When the reaction Si-Si + H2O → Si-OH + H-Si of one molecule with one Si-Si bond in hydrogenated amorphous silicon carbide (SiC:H) with 42% H (modelled as Si40C44H60) (at one 2.4 Å bond picked as typical, with the attacked Si bonded to 1 H, 1 C and 2 Si, and the leaving Si to 3 C and 1 Si at angles of 89°, 111° and 119° to the bond) is calculated with r2SCAN+rVV10 (remark: the glass is a bond-switching model), the computed E<sub>g</sub> (Γ point, unreacted cell without the molecule) is 3.16 eV, the computed band gap E<sub>g</sub> of the simulation cell (Γ point, pre-reactive complex) is 3.17 eV, the computed E<sub>g</sub> (Γ point, TS) is 1.91 eV and the computed band gap E<sub>g</sub> of the simulation cell (Γ point, product) is 3.12 eV. We ran r2SCAN+rVV10 on the reaction Si-O + H2O → Si-OH + H-O of one molecule with one Si-O bond in Si<sub>32</sub>C<sub>16</sub>O<sub>48</sub>H<sub>32</sub> supercell representing OSG (SiCOH) with one CH<sub>2</sub> bridge per three oxygen bridges (a single typical 1.64 Å bond between the attacked Si (bound to 2 O, 2 C) and the leaving O (bound to 2 Si, bond angle 131°)) (remark: the glass is a bond-switching model; the highest of 2 saddles) and found that its computed E<sub>g</sub> (Γ point, TS) is 5.18 eV. When the reaction B-O + H2O → B-OH + H-O of one molecule with one B-O bond in borosilicate glass with four B to 15 Si (modelled as Si30B8O72) (at one 1.36 Å bond picked for a low transition state, with the attacked B bonded to 3 O, and the leaving O to 1 B and 1 Si at an angle of 141° to the bond) is calculated with PBE0-D3(BJ) on r2SCAN+rVV10 geometries (remark: the glass is a bond-switching model), the computed E<sub>g</sub> (Γ point, unreacted cell without the molecule) is 8.24 eV, the computed band gap E<sub>g</sub> of the simulation cell (Γ point, pre-reactive complex) is 7.83 eV, the computed E<sub>g</sub> (Γ point, TS) is 8.18 eV and the computed band gap E<sub>g</sub> of the simulation cell (Γ point, product) is 8.34 eV. We ran PBE0-D3(BJ) on r2SCAN+rVV10 geometries on the reaction Ti-O + H2O → Ti-OH + H-O of one molecule with one Ti-O bond in amorphous-phase TiO<sub>2</sub> (one representative bond, d(Ti–O) = 1.92 Å, forming ∠Ti–O–Ti = 97° and 155°, attacked Ti bound to 6 O, leaving O to 3 Ti) (remark: a learned potential made the glass; the attacked bond doesn't fully break; a higher saddle may lie on the way) and found that its computed E<sub>g</sub> (Γ point, TS) is 4.94 eV. When the reaction Si-O + HF → Si-F + H-O of one molecule with one Si-O bond in Si<sub>40</sub>O<sub>70</sub> model of amorphous SiOₓ with x = 1.75 (single 1.63 Å bond picked for low TS energy, attacked Si 4-fold coordinated by O, leaving O 2-fold coordinated by Si, bond angle at that O 119°) is calculated with PBE0-D3(BJ) on r2SCAN+rVV10 geometries (remark: the glass is a bond-switching model; the attacked bond doesn't fully break), the computed E<sub>g</sub> (Γ point, TS) is 6.78 eV and the computed band gap E<sub>g</sub> of the simulation cell (Γ point, product) is 6.73 eV. We ran PBE0-D3(BJ) on r2SCAN+rVV10 geometries on the reaction Al-O + H2O → Al-OH + H-O of one molecule with one Al-O bond in amorphous-phase MgAl<sub>2</sub>O<sub>4</sub> (one site selected for a low-lying product, d(Al–O) = 1.75 Å, attacked Al with 4 O neighbors, leaving O with 2 Al and 1 Mg, ∠ at O = 96° and 132° from this bond) (remark: a learned potential made the glass; the molecule falls apart with no barrier; the attacked bond doesn't fully break) and found that its computed band gap E<sub>g</sub> of the simulation cell (Γ point, product) is 6.19 eV. We ran PBE0-D3(BJ) on r2SCAN+rVV10 geometries on the reaction Si-CH3 + HF → Si-F + CH4 of one molecule with one Si-CH3 bond in amorphous SiCN:H with a hydrogen content of 39 at.% (simulation cell Si<sub>36</sub>N<sub>22</sub>C<sub>28</sub>H<sub>54</sub>) (single typical site: bond length 1.87 Å, Si under attack with 1 H and 3 C neighbors, departing C with 3 H and 1 Si neighbors at 105°, 113° and 114° to the bond) (remark: the glass is a bond-switching model) and found that its computed E<sub>g</sub> (Γ point, unreacted cell without the molecule) is 5.46 eV, its computed band gap E<sub>g</sub> of the simulation cell (Γ point, pre-reactive complex) is 5.60 eV, its computed E<sub>g</sub> (Γ point, TS) is 5.41 eV and its computed band gap E<sub>g</sub> of the simulation cell (Γ point, product) is 5.47 eV. We ran PBE0-D3(BJ) on r2SCAN+rVV10 geometries on the reaction B-O + H2 → B-H + H-O of one molecule with one B-O bond in Si<sub>28</sub>B<sub>6</sub>P<sub>4</sub>O<sub>75</sub> model of BPSG with three B and two P for every 14 Si (single reaction site chosen for low E<sub>product</sub>, 1.36 Å bond, first shell of attacked B: 3 O, of leaving O: 1 B and 1 Si, θ(B–O–Si) = 149°) (remark: the glass is a bond-switching model) and found that its computed E<sub>g</sub> (Γ point, unreacted cell without the molecule) is 7.81 eV, its computed band gap E<sub>g</sub> of the simulation cell (Γ point, pre-reactive complex) is 7.85 eV, its computed E<sub>g</sub> (Γ point, TS) is 7.75 eV and its computed band gap E<sub>g</sub> of the simulation cell (Γ point, product) is 7.83 eV. We ran PBE0-D3(BJ) on r2SCAN+rVV10 geometries on the reaction Si-O + HBr → Si-Br + H-O of one molecule with one Si-O bond in amorphous-phase Si<sub>2</sub>N<sub>2</sub>O (single site chosen for a low-energy TS and product: bond length 1.63 Å, Si under attack bound to 3 O and 1 N, departing O bound to 2 Si with a bond angle of 120°) (remark: a learned potential made the glass; the attacked bond doesn't fully break) and found that its computed E<sub>g</sub> (Γ point, TS) is 5.57 eV and its computed band gap E<sub>g</sub> of the simulation cell (Γ point, product) is 5.98 eV. When the reaction Al-O + H2 → Al-H + H-O of one molecule with one Al-O bond in amorphous-phase Al<sub>2</sub>O<sub>3</sub> (one representative bond, d(Al–O) = 1.79 Å, forming ∠Al–O–Al = 121° and 129°, attacked Al bound to 5 O, leaving O to 3 Al) is calculated with PBE0-D3(BJ) on r2SCAN+rVV10 geometries (remark: a learned potential made the glass), the computed E<sub>g</sub> (Γ point, unreacted cell without the molecule) is 6.29 eV and the computed band gap E<sub>g</sub> of the simulation cell (Γ point, pre-reactive complex) is 6.40 eV. When the reaction Mg-O + H2O → Mg-OH + H-O of one molecule with one Mg-O bond in amorphous-phase CaMgSi<sub>2</sub>O<sub>6</sub> (at one 2.01 Å bond picked as typical, with the attacked Mg bonded to 6 O, and the leaving O to 1 Si, 2 Mg and 1 Ca at angles of 100°, 110° and 126° to the bond) is calculated with PBE0-D3(BJ) on r2SCAN+rVV10 geometries (remark: a learned potential made the glass), the computed E<sub>g</sub> (Γ point, unreacted cell without the molecule) is 6.69 eV and the computed band gap E<sub>g</sub> of the simulation cell (Γ point, pre-reactive complex) is 6.64 eV. When the reaction Ta-O + HF → Ta-F + H-O of one molecule with one Ta-O bond in amorphous Ta2O5 (at one 1.9 Å bond picked as typical, with the attacked Ta bonded to 6 O, and the leaving O to 3 Ta at angles of 125° and 140° to the bond) is calculated with r2SCAN+rVV10 (remark: a learned potential made the glass; the molecule splits at another bond first; the attacked bond doesn't fully break), the computed band gap E<sub>g</sub> of the simulation cell (Γ point, product) is 3.59 eV. When the reaction Si-N + HCl → Si-Cl + H-N of one molecule with one Si-N bond in amorphous-phase Si<sub>3</sub>N<sub>4</sub> (one representative bond, d(Si–N) = 1.68 Å, forming ∠Si–N–Si = 126° and 137°, attacked Si bound to 4 N, leaving N to 3 Si) is calculated with r2SCAN+rVV10 (remark: a learned potential made the glass; the molecule splits at another bond first; the attacked bond doesn't fully break), the computed band gap E<sub>g</sub> of the simulation cell (Γ point, product) is 3.42 eV. When the reaction Si-O + HF → Si-F + H-O of one molecule with one Si-O bond in bond-switching model of amorphous SiO<sub>2</sub> at normal density (one representative site, d(Si–O) = 1.62 Å, ∠Si–O–Si = 157°, attacked Si bound to 4 O, leaving O to 2 Si) is calculated with PBE0-D3(BJ) on r2SCAN+rVV10 geometries (remark: the glass is a bond-switching model), the computed E<sub>g</sub> (Γ point, unreacted cell without the molecule) is 8.31 eV, the computed band gap E<sub>g</sub> of the simulation cell (Γ point, pre-reactive complex) is 8.26 eV, the computed E<sub>g</sub> (Γ point, TS) is 8.12 eV and the computed band gap E<sub>g</sub> of the simulation cell (Γ point, product) is 8.24 eV. When the reaction Si-O + H2 → Si-H + H-O of one molecule with one Si-O bond in amorphous-phase HfSiO<sub>4</sub> (one reaction site chosen for a low transition state: 1.62 Å bond, attacked Si 4-fold coordinated by O, leaving O linked to 1 Si and 2 Hf, making angles of 98° and 155° with the bond) is calculated with PBE0-D3(BJ) on r2SCAN+rVV10 geometries (remark: a learned potential made the glass), the computed E<sub>g</sub> (Γ point, unreacted cell without the molecule) is 6.72 eV and the computed band gap E<sub>g</sub> of the simulation cell (Γ point, pre-reactive complex) is 6.72 eV. When the reaction Zn-O + HF → Zn-F + H-O of one molecule with one Zn-O bond in amorphous InGaZnO4 (at one 2 Å bond picked for a low transition state, with the attacked Zn bonded to 4 O, and the leaving O to 1 Ga, 2 Zn and 1 In at angles of 111°, 120° and 122° to the bond) is calculated with PBE0-D3(BJ) on r2SCAN+rVV10 geometries (remark: a learned potential made the glass), the computed E<sub>g</sub> (Γ point, unreacted cell without the molecule) is 3.24 eV. When the reaction Al-N + H2O → Al-OH + H-N of one molecule with one Al-N bond in amorphous-phase Al<sub>3</sub>O<sub>3</sub>N (at one bond of length 1.87 Å chosen for a low saddle-point energy, nearest neighbours 3 O and 1 N for the attacked Al and 4 Al for the leaving N (at 87°, 116° and 129° relative to the bond)) is calculated with r2SCAN+rVV10 (remark: a learned potential made the glass), the computed E<sub>g</sub> (Γ point, unreacted cell without the molecule) is 3.90 eV and the computed band gap E<sub>g</sub> of the simulation cell (Γ point, pre-reactive complex) is 3.85 eV. When the reaction Si-O + CH3OH → Si-OCH3 + H-O of one molecule with one Si-O bond in organosilicate glass (SiCOH) with two methyl groups to three Si (modelled as Si27C18O45H54) (at one 1.63 Å bond picked for a low transition state and for a low product, with the attacked Si bonded to 4 O, and the leaving O to 2 Si at an angle of 126° to the bond) is calculated with PBE0-D3(BJ) on r2SCAN+rVV10 geometries (remark: the glass is a bond-switching model), the computed E<sub>g</sub> (Γ point, unreacted cell without the molecule) is 7.88 eV, the computed band gap E<sub>g</sub> of the simulation cell (Γ point, pre-reactive complex) is 7.16 eV, the computed E<sub>g</sub> (Γ point, TS) is 7.90 eV and the computed band gap E<sub>g</sub> of the simulation cell (Γ point, product) is 7.90 eV. When the reaction P=O + H2O → P(OH)-OH of one molecule with one P=O bond in amorphous phosphosilicate with a 1:8 phosphorus-to-silicon atom ratio (represented by Si<sub>32</sub>P<sub>4</sub>O<sub>74</sub>) (at one 1.45 Å bond picked for a low transition state and for a low product, with the attacked P bonded to 4 O, and the double bond's O to 1 P) is calculated with PBE0-D3(BJ) on r2SCAN+rVV10 geometries (remark: the glass is a bond-switching model), the computed E<sub>g</sub> (Γ point, unreacted cell without the molecule) is 7.79 eV, the computed band gap E<sub>g</sub> of the simulation cell (Γ point, pre-reactive complex) is 7.75 eV, the computed E<sub>g</sub> (Γ point, TS) is 7.39 eV and the computed band gap E<sub>g</sub> of the simulation cell (Γ point, product) is 7.50 eV. We ran r2SCAN+rVV10 on the reaction B-N + NH3 → B-NH2 + H-N of one molecule with one B-N bond in amorphous SiBCN containing 8 atomic percent hydrogen (modeled as Si<sub>28</sub>B<sub>24</sub>N<sub>54</sub>C<sub>8</sub>H<sub>10</sub>) (for cleavage of one 1.48 Å bond selected for a low saddle-point energy, between the attacked B (bonded to 2 N, 1 C) and the leaving N (bonded to 2 B, 1 Si, at 102° and 112° to the bond)) (remark: the glass is a bond-switching model; this glass's gap and easiest reactions may be those of defects) and found that its computed E<sub>g</sub> (Γ point, unreacted cell without the molecule) is 2.74 eV and its computed band gap E<sub>g</sub> of the simulation cell (Γ point, pre-reactive complex) is 2.66 eV. We ran r2SCAN+rVV10 on the reaction Al-O + HF → Al-F + H-O of one molecule with one Al-O bond in amorphous Zr2Al2O7 (at one 1.75 Å bond picked for a low transition state, with the attacked Al bonded to 4 O, and the leaving O to 2 Al and 1 Zr at angles of 108° and 112° to the bond) (remark: a learned potential made the glass; the molecule falls apart with no barrier; the attacked bond doesn't fully break) and found that its computed band gap E<sub>g</sub> of the simulation cell (Γ point, product) is 4.25 eV. We ran PBE0-D3(BJ) on r2SCAN+rVV10 geometries on the reaction Ge-O + H2O → Ge-OH + H-O of one molecule with one Ge-O bond in amorphous GeO2 (at one 1.76 Å bond picked as typical, with the attacked Ge bonded to 4 O, and the leaving O to 2 Ge at an angle of 126° to the bond) (remark: a learned potential made the glass) and found that its computed E<sub>g</sub> (Γ point, unreacted cell without the molecule) is 6.01 eV, its computed band gap E<sub>g</sub> of the simulation cell (Γ point, pre-reactive complex) is 5.65 eV and its computed band gap E<sub>g</sub> of the simulation cell (Γ point, product) is 5.66 eV. We ran r2SCAN+rVV10 on the reaction Al-O + NH3 → Al-NH2 + H-O of one molecule with one Al-O bond in amorphous-phase HfAl<sub>2</sub>O<sub>5</sub> (one representative bond, d(Al–O) = 1.85 Å, forming ∠Al–O–Al = 100° and 131°, attacked Al bound to 5 O, leaving O to 3 Al) (remark: a learned potential made the glass) and found that its computed E<sub>g</sub> (Γ point, unreacted cell without the molecule) is 4.72 eV, its computed band gap E<sub>g</sub> of the simulation cell (Γ point, pre-reactive complex) is 4.70 eV, its computed E<sub>g</sub> (Γ point, TS) is 4.23 eV and its computed band gap E<sub>g</sub> of the simulation cell (Γ point, product) is 4.59 eV. When the reaction Y-O + HF → Y-F + H-O of one molecule with one Y-O bond in amorphous-phase Y<sub>2</sub>O<sub>3</sub> (at one 3.91 Å bond chosen for a low-lying TS, where the attacked Y has 5 O neighbors and the leaving O has 3 Y, at 81°, 89° and 136° to the bond) is calculated with PBE0-D3(BJ) on r2SCAN+rVV10 geometries (remark: a learned potential made the glass; the molecule falls apart with no barrier; the attacked bond doesn't fully break), the computed band gap E<sub>g</sub> of the simulation cell (Γ point, product) is 6.00 eV.